According to r2SCAN+U, WNiMg2O6 in R3, rhombohedral (at 300 kelvin) has a median free path of the heat carriers of 60 nm, a median group velocity vg of the heat carriers of 3.6 km s⁻¹ and a τ_median of heat-conducting phonons of 15 ps.

At the r²SCAN level, Ca4SbAsO in I4mm, tetragonal (at 600 kelvin) shows a median free path of the heat carriers of 15 nm, a median group velocity vg of the heat carriers of 2.9 km s⁻¹ and a τ_median of heat-conducting phonons of 5.0 ps.

According to r2SCAN+rVV10, BSF in P21/m (at 600 K) has a median free path of the heat carriers of 4.0 nm, a median group velocity vg of the heat carriers of 3.6 km s⁻¹ and a τ_median of heat-conducting phonons of 1.0 ps.

At the r²SCAN level, Al2AsP in I-42d, tetragonal (at 600 kelvin) shows a median free path of the heat carriers of 180 nm, a median group velocity vg of the heat carriers of 3.6 km s⁻¹ and a τ_median of heat-conducting phonons of 45 ps.

At the r²SCAN level, TiGd2O5 in P21/c, monoclinic (at 600 kelvin) shows a median free path of the heat carriers of 16 nm, a median group velocity vg of the heat carriers of 2.7 km s⁻¹ and a τ_median of heat-conducting phonons of 5.3 ps.

At the r²SCAN level, BaSrZn2O2Se2 in P3m1 (at 300 K) shows a median free path of the heat carriers of 15 nm, a median group velocity vg of the heat carriers of 1.9 km s⁻¹ and a τ_median of heat-conducting phonons of 8.9 ps.

At the r2SCAN+U level, CoZnGeO4 in P4122, tetragonal (at 600 kelvin) shows a median free path of the heat carriers of 71 nm, a median group velocity vg of the heat carriers of 3.6 km s⁻¹ and a τ_median of heat-conducting phonons of 13 ps.

At the r²SCAN level, Be2RbP3O10 in C2/c, monoclinic (at 300 kelvin) shows a median free path of the heat carriers of 5.6 nm, a median group velocity vg of the heat carriers of 2.3 km s⁻¹ and a τ_median of heat-conducting phonons of 2.6 ps.

According to r2SCAN+rVV10, MgSb2S4 in C2/m (at 600 K) has a median free path of the heat carriers of 11 nm, a median group velocity vg of the heat carriers of 2.2 km s⁻¹ and a τ_median of heat-conducting phonons of 5.0 ps.

According to r2SCAN+rVV10, NdKTe4 in P4/nbm, tetragonal (at 300 kelvin) has a median free path of the heat carriers of 18 nm, a median group velocity vg of the heat carriers of 1.7 km s⁻¹ and a τ_median of heat-conducting phonons of 10 ps.

At the r2SCAN+U level, Sn2FeMgO6 in P1, triclinic (at 300 kelvin) shows a median free path of the heat carriers of 75 nm, a median group velocity vg of the heat carriers of 3.4 km s⁻¹ and a τ_median of heat-conducting phonons of 17 ps.

At the r2SCAN+rVV10 level, GaInS3 in Cmc21, orthorhombic (at 300 kelvin) shows a median free path of the heat carriers of 110 nm, a median group velocity vg of the heat carriers of 2.4 km s⁻¹ and a τ_median of heat-conducting phonons of 38 ps.

According to r²SCAN, polar orthorhombic ZrO2 (at 300 kelvin) has a median free path of the heat carriers of 31 nm, a median group velocity vg of the heat carriers of 3.7 km s⁻¹ and a τ_median of heat-conducting phonons of 7.2 ps.

According to r²SCAN, Lu2O2S in P-3m1, trigonal (at 600 kelvin) has a median free path of the heat carriers of 25 nm, a median group velocity vg of the heat carriers of 2.5 km s⁻¹ and a τ_median of heat-conducting phonons of 10 ps.

According to r2SCAN+rVV10, Ba2TeSe5 in Cm, monoclinic (at 300 kelvin) has a median free path of the heat carriers of 16 nm, a median group velocity vg of the heat carriers of 1.8 km s⁻¹ and a τ_median of heat-conducting phonons of 7.8 ps.

At the r²SCAN level, Zn5Se4S in P3m1, trigonal (at 300 kelvin) shows a median free path of the heat carriers of 180 nm, a median group velocity vg of the heat carriers of 2.2 km s⁻¹ and a τ_median of heat-conducting phonons of 70 ps.

At the r²SCAN level, D019 Ir3Mo (at 300 kelvin) shows a median free path of the heat carriers of 33 nm, a median group velocity vg of the heat carriers of 2.2 km s⁻¹ and a τ_median of heat-conducting phonons of 19 ps.

At the r2SCAN+rVV10 level, Mg4TeSe3 in R3m, rhombohedral (at 300 kelvin) shows a median free path of the heat carriers of 66 nm, a median group velocity vg of the heat carriers of 2.2 km s⁻¹ and a τ_median of heat-conducting phonons of 29 ps.

At the r2SCAN+rVV10 level, Pt3MnSe8 in R-3m, rhombohedral (at 300 kelvin) shows a median free path of the heat carriers of 150 nm, a median group velocity vg of the heat carriers of 2.2 km s⁻¹ and a τ_median of heat-conducting phonons of 48 ps.

According to r2SCAN+U, MnV2O5 in Cmcm (at 600 K) has a median free path of the heat carriers of 21 nm, a median group velocity vg of the heat carriers of 3.7 km s⁻¹ and a τ_median of heat-conducting phonons of 4.7 ps.

According to r²SCAN, AlRhFeZr in F-43m, cubic (at 300 kelvin) has a median free path of the heat carriers of 53 nm, a median group velocity vg of the heat carriers of 3.2 km s⁻¹ and a τ_median of heat-conducting phonons of 15 ps.

According to r2SCAN+rVV10, InLuBa2Se5 in Cmc21, orthorhombic (at 600 kelvin) has a median free path of the heat carriers of 11 nm, a median group velocity vg of the heat carriers of 1.6 km s⁻¹ and a τ_median of heat-conducting phonons of 6.5 ps.

At the r²SCAN level, WLa3O6Cl3 in P63/m, hexagonal (at 600 kelvin) shows a median free path of the heat carriers of 11 nm, a median group velocity vg of the heat carriers of 2.6 km s⁻¹ and a τ_median of heat-conducting phonons of 4.5 ps.

According to r²SCAN, Ga7BN8 in Cm, monoclinic (at 600 kelvin) has a median free path of the heat carriers of 70 nm, a median group velocity vg of the heat carriers of 4.1 km s⁻¹ and a τ_median of heat-conducting phonons of 13 ps.